DFT results

compound	symmetry	system	theory	remark	result
KRbMn2O3	R-3m	-	DFT-PBEsol	not the ground state	crystallographic density Dx 2.867 g cm⁻³; average nearest-neighbor distance ⟨dNN⟩ 2.186 Å; a 6.048 Å; cell length c 15.49 Å; Mn-site bond length averaged over the 3 nearest neighbours 1.832 Å
Ca2TiSnO6	Amm2	-	DFT-PBEsol	-	crystallographic density Dx 4.567 g cm⁻³; average nearest-neighbor distance ⟨dNN⟩ 1.997 Å; a 7.814 Å; b-axis lattice constant 5.564 Å; cell length c 5.732 Å; Ca-site bond length averaged over the 12 nearest neighbours 2.819 Å
CdZnS2	P-6m2	starting from the Amm2 structure	DFT-PBEsol	-	atomic volume 21.5 Å^3/atom
CsRbI8	Pc	biaxially strained by -1% in the (001) plane	DFT-PBE	-	atomic volume 51.4 Å^3/atom
InGaSSe	P3m1	biaxially strained by +2.4% in the (0001) plane	PBE0@PBE	-	calculated Eg 1.33 eV
GaAl2As3	Cmcm	under an applied pressure of 8 GPa	DFT-PBE	-	a 4.014 Å; b-axis lattice constant 22.85 Å; cell length c 5.377 Å; crystallographic density Dx 4.694 g cm⁻³; average nearest-neighbor distance ⟨dNN⟩ 2.423 Å; distance from gallium to the closest atom in its first coordination shell 2.438 Å
SnGeSe2	R-3m	-	PET-OMAD-S (machine-learned potential)	-	atomic volume 23.8 Å^3/atom
YLuCl6	-	2D sheet, both in-plane lattice constants changed by +3%	DFT-PBEsol	-	ionization energy 8.32 eV
Be2RuPt	P4/mmm	under an applied pressure of 8 GPa	DFT-PBEsol	-	atomic volume 10.5 Å^3/atom
W2SeTe3	Imm2	ordered Imm2 structure with 29% unlike-atom pairs	rev-vdW-DF2	-	relative energy taking the Imm2 atomic ordering with 36% unlike-species pairs as zero -2.465 meV/atom
GaAl4P4As	R3m	at 2 GPa	DFT (LDA)	-	atomic volume 19.9 Å^3/atom
K2InAs	P6_3/mmc	-	DFT-PBEsol	-	lowest ω_opt(Γ) (< 0 if imaginary) -45.17 cm⁻¹
HfPtSe4	P2/m	-	rSCAN	doubtful: it includes the strain energy of another functional's geometry	formation energy from the elements -0.90 eV per atom
Y2RhZn	P4/mmm	-	DFT-PBE	-	Hill shear modulus 30.14 GPa; isotropic Young's modulus in the Voigt–Reuss–Hill (VRH) scheme 80.22 GPa; C11 116.0 GPa; C12 70.76 GPa; C13 58.39 GPa; C33 106.1 GPa
Sn2GeSi3N8	Pm	-	DFT-PBE	-	calculated Eg 2.04 eV
InGa2P3	Imm2	-	GW (G0W0@PBE)	-	calculated min. direct gap 2.071 eV